{"formula": "polar orthorhombic (Pca21) ZrO2 with Lu on 6.25% of the cation sites and compensating vacancies on 1.56% of the O sites", "case": "clamped to the polar phase's (111) plane at 0% biaxial strain, in its own lowest orientation, one quasi-random Zr30Lu2O63 cell", "xc": "r2SCAN+rVV10", "mean Bader charge on Lu atoms [e]": 2.21, "mean Bader charge on Zr atoms [e]": 2.69, "mean Bader charge on O atoms [e]": -1.35}
{"formula": "polar orthorhombic (Pca21) Hf0.5Zr0.5O2 with Lu on 6.25% of the cation sites and compensating vacancies on 1.56% of the O sites", "case": "clamped to the polar phase's (001) plane at 0% biaxial strain, in its own lowest orientation, one quasi-random Hf15Zr15Lu2O63 cell", "xc": "r2SCAN+rVV10", "mean Bader charge on Lu atoms [e]": 2.21, "mean Bader charge on Hf atoms [e]": 2.73, "mean Bader charge on Zr atoms [e]": 2.69, "mean Bader charge on O atoms [e]": -1.36}